DFT results

Crystal & Symmetry & System & Functional & Remark & Result \\
\hline
SiH$_3$OC(CF$_3$)(CHC(CF$_3$)(O))* → SiH$_2$OC(CF$_3$)(CHC(CF$_3$)(O))* + H* on Ir(111) & - & - & rev-vdW-DF2 & not checked against measurements; a pose with a barely broken bond is lower & ΔE$_{rxn}$ (species adsorbed separately) -3.15 eV \\
alpha-aluminium oxide & - & tantalum at the aluminum position (Ta$_\text{Al}$) & r2SCAN with HSE06 band edges & a charge may not be stable & lower end of the stable charge-state range -2 e \\
polar orthorhombic (Pca21) Hf$_{0.5}$Zr$_{0.5}$O$_2$ with Gd on 12.5% of the cation sites and Nb on 12.5% of the cation sites & - & fully relaxed, one Hf$_{12}$Zr$_{12}$Gd$_4$Nb$_4$O$_{64}$ SQS, uniform shift-across (SA) switching path through Pbcm, O passing through the cation planes & r2SCAN+rVV10 & 4f levels left out & transition-state cell volume normalised by the number of cation sites 33.40 Å³; computed E$_g$ (at the transition state) 3.45 eV \\
one Y atom on free-standing pristine monolayer 1H-WS2 & - & - & r2SCAN+rVV10 & this method missed its lab check & E$_{sheet}$ + E$_{free}$ atom − E$_{sheet}$+atom at the most stable site 1.98 eV; transition-state energy relative to the isolated atom, for passage through the sheet 3.42 eV; energy relative to bulk Y at its deepest site 2.36 eV; energy relative to bulk Y at the transition state for passing through 7.76 eV \\
niobium diboride & P6/mmm, hexagonal & cobalt at the boron position (Co$_\text{B}$) & r²SCAN & - & partial charge on cobalt from Bader analysis -0.83 e; local magnetic moment on Co 0.0 μB; Ω$_{rel}$ 6.4 Å³; d$_{min}$(Co-B) 1.89 Å \\
(0001) surface of β-Si$_3$N$_4$ with 6.0 NH$_2$ nm⁻² and 6.0 NH nm⁻² & - & etch step (*N)2(*NH)SiF + MeOH(g) → (*N)2SiF(OCH3)···*NH2 (MeOH adding across the Si-N back bond (to *NH)), cell area 1.50 nm² & ωB97M-V//r2SCAN+rVV10 with a CCSD(T) cluster correction & r2SCAN+rVV10 missed its lab check on barriers & activation energy from the adsorbed state 2.07 eV; E$_{TS}$ relative to the separated reactants 1.60 eV; barrier height for the reverse reaction 0.92 eV \\
a-InGaZnO (In:Ga:Zn = 5:1:6) & - & In atom (bonded to 6 O at 2.12 to 2.41 Å), quenched sample no. 4, free of defects & r²SCAN & such values missed their lab check, which had only other elements; a learned potential made the glass & quadrupole coupling constant C_Q of ¹¹⁵In -132 MHz; η$_Q$ 0.58 \\
SiH$_3$F* on Si-terminated TaSi$_2$(10$\bar{1}$2) & - & - & rev-vdW-DF2 & some starts fell apart, so it may be short-lived & change in zero-point vibrational energy (ZPVE) upon adsorption 0 eV; net Bader charge of the adsorbate -0.60 e; adsorption-induced work function shift Δφ for a surface area of 1.53 nm² per adsorbate 0.03 eV; largest harmonic frequency of the adsorbed species 2141 cm-1 \\
metallic rhodium & Fm$\bar{3}$m, cubic & Ar$_\text{i}$ migration, Ar partial pressure 1 bar, ideal dilute solution model, compounds not considered & r2SCAN+rVV10 + harmonic transition-state theory on rescaled r2SCAN geometries and vibrations & not checked against measurements; the small cell strains the interstitial, raising its energy; the small cell strains the saddle, raising its energy & log₁₀[Φ/(atoms m⁻¹ s⁻¹)] at 100 °C -162.2; log₁₀[Φ/(atoms m⁻¹ s⁻¹)] at 400 °C -83.1; log₁₀[Φ/(atoms m⁻¹ s⁻¹)] at 800 °C -46.3 \\
wurtzite zinc(II) oxide & - & nitrogen–vacancy defect pair (N$_\text{O}$–Vac$_\text{Zn}$), charge -2, spin 1/2, about Cs symmetry, nucleus: Zn with 1 N at 1.91 Å and 3 O at 1.96 to 2.03 Å, 1.91 Å from the atom with the most spin & r2SCAN on HSE06 geometries & - & ⁶⁷Zn electric quadrupole coupling e²qQ/h -22.3 MHz; integrated spin magnetization in the atom's Voronoi volume 0.017 electrons \\
elemental silicon & Fd$\bar{3}$m, cubic & (111) intrinsic stacking fault, ε$_⊥$ = +3% (tension positive), energies as enthalpies at the resulting constant normal stress, period 45 Å & HSE06 on r2SCAN geometries & not checked against measurements & computed band gap of the perfect crystal 1.081 eV \\
tetragonal (P42/nmc) ZrO2 with Sr on 3.12% of the cation sites and compensating vacancies on 1.56% of the O sites & - & clamped to the polar phase's (111) plane at 0% biaxial strain, in its own lowest orientation, one quasi-random Zr31SrO63 cell & r2SCAN+rVV10 & - & CN_eff(Sr) 7.2; mean interatomic distance from Sr to its bonded neighbors 2.472 Å; CN_eff(Zr) 6.6; mean interatomic distance from Zr to its bonded neighbors 2.151 Å; CN_eff(O) 3.3; mean interatomic distance from O to its bonded neighbors 2.154 Å \\